compound	space group	case	theory	remark	top zone-centre optical mode [1/cm]
Hf2ZrTi3N6	#12	+1.6% uniaxial strain along [100]	PET-MAD-S 1.6 (machine-learned potential)	without LO-TO splitting	556
Zn6SSe5	#156	-	DFT (r2SCAN)	without LO-TO splitting	320
V2GaC	#160	-	DFT (PBEsol)	without LO-TO splitting	723
Mg2ScNbO6	#146	-	SevenNet-0 (machine-learned potential)	without LO-TO splitting	737
InGaAl4N6	P3m1	-	DFT (PBEsol)	without LO-TO splitting	819
Ti4Bi2Sb5As	#38	-2.4% biaxial strain in the (010) plane	PET-OMat-S (machine-learned potential)	without LO-TO splitting	277
hcp nickel	#194	+1.5% shear strain between [1-100] and [11-20]	ADP (force field)	without LO-TO splitting	325
L12 trinickel aluminide	-	-	PET-OMat-S (machine-learned potential)	without LO-TO splitting	331
MgLaNi2P2	#164	-1.5% biaxial strain in the (11-20) plane, other dimensions held	MACE-MPA-0 (machine-learned potential)	without LO-TO splitting	316
TiIrRhPt	#47	-1.5% uniaxial strain along [100]	hybrid DFT (HSE06)	without LO-TO splitting	239
HfZr5Rh4Cu2	#107	+1.5% biaxial strain in the (110) plane	DFT (PBEsol)	without LO-TO splitting	209
In3YSb2Te6	#8	-	DFT (r2SCAN)	without LO-TO splitting	164
Mg3HgTe4	#215	at 4 GPa	PET-OMat-S (machine-learned potential)	without LO-TO splitting	288
TiSn3S3Se5	#156	-0.8% uniaxial strain along [1-100]	r2SCAN+D3(BJ)	doubtful; without LO-TO splitting	339
Ti8Pd	#139	-	PET-MAD-S 1.6 (machine-learned potential)	without LO-TO splitting	254
CsPOBrCl3	P1	-	DFT (r2SCAN)	without LO-TO splitting	1215
Hg4SSe2Te	#115	-	DFT (r2SCAN)	without LO-TO splitting	220
TiVW2	#123	-	hybrid DFT (HSE06)	without LO-TO splitting	297
bismuth oxytelluride	#139	+1.6% biaxial strain in the (110) plane, other dimensions held	DFT (PBEsol)	without LO-TO splitting	389
PdAgC2	#194	-	hybrid DFT (HSE06)	without LO-TO splitting	682
MgZn4S4Te	#160	-	DFT (PBEsol)	without LO-TO splitting	376
B5N4P	#82	-	PET-OMAD-S (machine-learned potential)	without LO-TO splitting	1082
CsSiS3	#2	on the lattice of CsSiSe3	hybrid DFT (HSE06)	without LO-TO splitting	661
Fe2Ni	Fd-3m	-	DFT (r2SCAN)	doubtful; without LO-TO splitting	486
WSTe	R3m	+2% biaxial strain in the (0001) plane, other dimensions held	rVV10	without LO-TO splitting	367
Ir2CuAl4	R-3m	-	DFT (r2SCAN)	without LO-TO splitting	366
V2Ni2PtPd	Pmm2	-1% biaxial strain in the (100) plane	DFT (r2SCAN)	without LO-TO splitting	283
SnGe3Si6	#160	-	MACE-MPA-0 (machine-learned potential)	without LO-TO splitting	403
BaAuF5	#2	-	DFT (PBEsol)	without LO-TO splitting	582
CuZn2GaTe4	I-42m	-0.8% biaxial strain in the (100) plane	MACE-MPA-0 (machine-learned potential)	without LO-TO splitting	188
MoRuNiAl	#216	on the lattice of TiRuNiAl	hybrid DFT (HSE06)	doubtful; without LO-TO splitting	329
ZnGe4O9	#5	-	DFT (PBEsol)	without LO-TO splitting	898